First-principles data

| Crystal | System | Method | Remark | Onset of the O K-edge absorption (where the cross-section reaches 0.25 Mb) [eV] | Centroid of the O K-edge absorption (over 528 to 548 eV) [eV] | Peak energy of the O K-edge absorption (1st of 3 peaks) [eV] | Peak energy of the O K-edge absorption (2nd of 3 peaks) [eV] | Peak energy of the O K-edge absorption (3rd of 3 peaks) [eV] |
|---|---|---|---|---|---|---|---|---|
| amorphous-phase InGaZnO₄ | O atom (neighbours Ga at 1.92 Å (which has 5 O), Zn at 1.97 Å (4 O), Zn at 2.06 Å (5 O), In at 2.18 Å (5 O)), pristine, quenched model 8, 1 eV broadening, energies calibrated against the measured ZnO peak | r2SCAN with a full core hole | such values missed their lab check; a learned potential made the glass | 532.42 | 538.81 | 534.5 | 538.9 | 542.3 |